r2SCAN predicts that Ti on the Sc site (Ti_{Sc}) in scandium silver cobalt fluoride ScAg₂CoF₇ [#74] (1/4 substitution) (remark: not the ground state; doubtful: the cells may be in different spin or electronic states, so their differences needn't come from the stated change) has a change in volume per atom of -0.673 %.

HSE12s predicts that a (1 1 0)-oriented surface of Ca₂NH [#227] (d_slab = 8.8 Å) (remark: doubtful: it includes the strain energy of another functional's geometry) has a surface energy of 1.33 J/m².

r2SCAN gives the (10-10) surface of Rh2Pd7 [P-31m] (8.2 Å film) a mean distance to the nearest neighbour of 2.634 Å, a distance between the film's outermost nuclei of 6.821 Å and a shortest distance between two atoms of 2.495 Å.

r2SCAN predicts that N on the O site (N_{O}) (site 1 of 3) in FeSeO₄ [#31] (x_N = 3.12%) (remark: not the ground state) has a net spin moment of the cell of 33 μB and a largest spin moment on one atom of 3.686 μB.

PBEsol predicts that a neutral Sb antisite on the As site (Sb_{As}) in Y₆As₂SbBi₃ [#2] (cell size N_atoms = 36) has a density of states within about 0.4 eV of the Fermi level of 0.196 states/eV per atom.

r2SCAN predicts that the (10-10) surface of Zr3Co2PtAl3 [P-62m] (12.0 Å film) has a surface energy of 2.26 J/m².

MS0 gives In₂Al₂N₃As [#6] a density of states within about 0.4 eV of the Fermi level of 0.098 states/eV per atom.

HSE06 predicts that a (101̄0)-oriented surface of rhodium aluminum germanide RhAl₆Ge₂ [#189] (d_slab = 17.5 Å) has a work function of 3.80 eV.

PBEsol predicts that the (110) surface of Co4NiAl5 [P4/mmm] (8.0 Å film) has a work function of 4.91 eV.

HSE06+BSE predicts that CsKSiF₂Br₂Cl₂ [#22] has a binding energy of the lowest direct exciton of 1.560 eV, an energy of the lowest bright exciton of 4.188 eV and a refractive index at 589 nm with excitons of 1.753.

HSE06 predicts that a (1 0 0)-oriented surface of Zr₆MoAg intermetallic [#12] (d_slab = 9.3 Å) has a density of states within about 0.2 eV of the Fermi level of 0.729 states/eV per atom.

PBEsol gives a (0 0 1)-oriented surface of PdNi₄ intermetallic [#12] (d_slab = 10.6 Å) a work function of 4.74 eV.

r2SCAN predicts that a (101̄1)-oriented surface of copper hafnium phosphide Cu₂HfP₂ [#164] (d_slab = 8.6 Å) has a surface energy of 1.78 J/m².

GAM predicts that a neutral S vacancy (V_{S}) in Rb₂Zn₂OS₂ [#12] (28-atom supercell, referenced to the pure elements) (remark: doubtful: it includes the strain energy of another functional's geometry) has a formation energy of 3.00 eV.

PBEsol predicts that the manganese zinc tin oxide MnZnSnO₄ [#74] has a lattice constant a of 5.979 Å, a lattice constant b of 6.302 Å and a lattice constant c of 8.867 Å.

r2SCAN predicts that a (1 0 0)-oriented surface of β-BiF₃ (d_slab = 13.0 Å) has an electron affinity of 2.73 eV.